First-principles data

PET-OMat-S (machine-learned potential) gives a neutral tantalum vacancy (VTa) (next to 4 Mo, 4 Ta and 6 W) in MoW2Ta3 [Pm, no. 6] (vs. pure elements, 36 atoms/cell) a formation energy of 3.69 eV.